Q: What does PET-OMAD-S (machine-learned potential) give for rhombohedral Ti<sub>4</sub>CuAl<sub>3</sub> [R3m]?
A: The stiffness matrix element C11 is 143.4 GPa, the stiffness matrix element C12 is 88.27 GPa, the stiffness matrix element C13 is 67.28 GPa, the stiffness matrix element C33 is 215.3 GPa and the stiffness matrix element C44 is 23.33 GPa.

Q: What does PET-OMat-S (machine-learned potential) give for tetragonal Sc<sub>2</sub>RuZn<sub>4</sub> [P4/nmm]?
A: The formation enthalpy is -0.37 eV atom⁻¹.

Task: estimate the DFT-PBEsol result for a neutral phosphorus vacancy defect (site 5 of 6) in monoclinic ordered In<sub>0.625</sub>Ga<sub>0.375</sub>P<sub>0.75</sub>As<sub>0.25</sub> [Pm] (supercell of 32 atoms).
Answer: computed E<sub>LUMO</sub> − E<sub>HOMO</sub> 0.000 eV

Task: estimate the r²SCAN+rVV10 result for triclinic TlCuTiTe<sub>3</sub> [P-1].
Answer: computed E<sub>LUMO</sub> − E<sub>HOMO</sub> 0.139 eV

Task: estimate the DFT (r2SCAN) result for orthorhombic VSnO<sub>4</sub> [Cmmm].
Answer: atomic volume 10.9 Å³ per atom

Q: What does hybrid DFT (HSE06) give for tetragonal Sr<sub>2</sub>MgRhO<sub>6</sub> [I4/m] (remark: not the ground state)?
A: The largest local magnetic moment (spin contribution) is 1.456 Bohr magnetons.

Q: What does DFT (LDA) give for monoclinic zinc tantalate [C2/m] (remark: doubtful: it includes the strain energy of another functional's geometry)?
A: The formation enthalpy is -2.80 eV atom⁻¹.

Q: What does DFT (r2SCAN) give for tetragonal BaPt<sub>4</sub>Si<sub>4</sub>(001) surface [I4/m] (4.6 Å thick)?
A: The mean nearest-neighbour (NN) spacing is 2.495 Å, the height difference between the highest and lowest nuclei in the film is 2.431 Å and the closest atom–atom distance is 2.390 Å.